crystal, symmetry, method, result
Zr4PdPtSi4, "C2/m, No. 12", r²SCAN, mean Pt–neighbor distance (4 nearest neighbors) 2.436 Å; mean Pd–neighbor distance (4 nearest neighbors) 2.428 Å
Sr2PdPtAg2Ge4, C222, r²SCAN, mean Pt–neighbor distance (4 nearest neighbors) 2.563 Å